DFT results

| Crystal | Theory | Remark | Result |
|---|---|---|---|
| R-3c GaF3(0001) on F-43m CdTe(111)B | r2SCAN+rVV10 | - | work of separation 0.887 J/m2; shortest nearest-neighbour distance across the interface 2.14 Å; dipole potential step across the interface 2.72 eV |
| KNb0.5Sb0.5O3/AgNbO3 on Y0.5Bi0.5ScO3(001) | a dielectric-dependent hybrid + spin-orbit coupling | this method failed a lab check: barrier for electrons | conduction band offset (AgNbO₃ relative to KNb₀.₅Sb₀.₅O₃) -1.12 eV |